Computed values

compound, space group, method, remark, mixing energy relative to CaPbSn₂Te₄ and CaPbSn₂S₄ in the Imma structure [meV per atom]
CaPbSn2Te2S2, Imma, HSE06, doubtful: it includes the strain energy of another functional's geometry, 88.88
CaPbSn2TeS3, C2/m, PBEsol, doubtful: the cell and its end members may not have kept one structure, 79.29